Calculated properties

We ran HSE06 ΔSCF on r²SCAN+rVV10 geometries on a surface Hf atom (bonded to 4 O and 4 F; 2.4 Å below the adsorbate-free surface's top heavy atom; one of 3 alike) beside intact adsorbed SiMe3(NMe2) on fluorinated m-HfO₂(1̄11) at a coverage of 18.3 F atoms nm⁻² (surface coverage 0.76 nm⁻²) (remark: its lab check passed, but had no case like this; the surface is metastable, as it has a lower form; a bond of the surface opens; less sure for a transition metal in a compound) and found that its core-level Hf 4f7/2 binding-energy shift (relative to the substrate's own line) is 0.91 eV.